Simulation summary

amorphous aluminum-hafnium-oxygen (25 at.% Al, 12.5 at.% Hf and 62.5 at.% O), I_O, site-to-site average | HSE06 (remark: this method missed its lab check; a learned potential made the glass; only 3 of 6 sites gave a value) | vertical level above valence band (charge 0 to +1) 3.11 eV | vertical level below conduction band (charge 0 to +1) 2.68 eV